First-principles data

orthorhombic zirconium copper carbide (Zr₃CuC) [Cmcm] was studied in r²SCAN, where its total magnetic moment per atom equals 0.00 μB per atom. monoclinic AgAl₃As₂Te₂ [C2] was studied in r²SCAN+rVV10, where its total magnetic moment per atom equals 0.00 μB per atom. Within r²SCAN, tetragonal ordered BeSn₀.₅Ge₀.₅Sb₂ [I4̄] is found to have a total magnetic moment per atom of 0.00 μB per atom. Within r²SCAN+rVV10, orthorhombic AlCdSbSe [I2₁2₁2₁] is found to have a total magnetic moment per atom of 0.00 μB per atom. Within r²SCAN+rVV10, cubic strontium platinum germanide (SrPtGe) [P2₁3] is found to have a total magnetic moment per atom of 0.00 μB per atom. hexagonal aluminum hafnium nitride (AlHf₄N₃) [P6₃/mmc] was studied in GGA-PBEsol, where its total magnetic moment per atom equals 0.00 μB per atom. monoclinic SbTe₅ [P2/m] was studied in r²SCAN+rVV10, where its total magnetic moment per atom equals 0.00 μB per atom. Within r²SCAN, rhombohedral actinium osmium oxide (Ac₆OsO₁₂) [R3̄] (remark: the magnetic order is undecided) is found to have a total magnetic moment per atom of 0.11 μB per atom.